Simulation summary

PBEsol gives Ga$_2$HgHf [P4/mmm] a bulk modulus of 112 GPa. Stillinger-Weber (force field) predicts that Hg$_3$S$_2$Te [Cc] (P1 atomic arrangement) has a bulk modulus of 57 GPa.